Calculated properties

Ga7As5Sb2 in P1, neutral Sb vacancy (site 2 of 2), 28-atom cell
functional: DFT-HSE06
calculated widest gap near the Fermi level: 0.290 eV
calculated gap between filled and empty levels: 0.000 eV

BaTiAs<sub>2</sub>O<sub>8</sub> in P-3, No. 147
functional: LC-ωPBE
calculated widest gap near the Fermi level: 10.16 eV
calculated gap between filled and empty levels: 10.16 eV

Na<sub>3</sub>LuCl<sub>6</sub> in R3, No. 146, neutral V<sub>Cl</sub> center (site 1 of 2), 30-atom cell
functional: DFT-r2SCAN
calculated widest gap near the Fermi level: 4.012 eV
calculated gap between filled and empty levels: 0.857 eV

SiC in P3m1, Ir substituting for Si (site 5 of 5), 1 in 20
functional: DD-PBE0
remark: doubtful
calculated widest gap near the Fermi level: 0.686 eV
net spin moment of the cell: 1 μB
largest spin moment on one atom: 0.470 μB
measured: undoped SiC (2H, P63mc): band gap = 3.3 eV

MgZn<sub>6</sub>Te<sub>7</sub> in R3m, No. 160, neutral V<sub>Zn</sub> center (site 5 of 6), 42-atom cell
functional: vdW-DF-cx
remark: doubtful
calculated widest gap near the Fermi level: 1.075 eV

Al<sub>2</sub>SnO<sub>5</sub> in Cmcm, No. 63, substitutional vanadium impurity at the Sn site, 1 in 6
functional: DFT-r2SCAN
calculated widest gap near the Fermi level: 2.001 eV
calculated gap between filled and empty levels: 0.811 eV

Sc<sub>3</sub>Ga<sub>3</sub>Al<sub>2</sub>N<sub>8</sub> in Cmm2, No. 35, neutral V<sub>Ga</sub> center (site 2 of 2), 32-atom cell
functional: DD-r2SCANH
remark: doubtful
calculated widest gap near the Fermi level: 1.357 eV

orthorhombic BTO
functional: DFT-HSE06
calculated widest gap near the Fermi level: 3.572 eV
calculated gap between filled and empty levels: 3.572 eV
measured: BaTiO3 (perovskite, P4mm): band gap = 3.3 eV (approximate)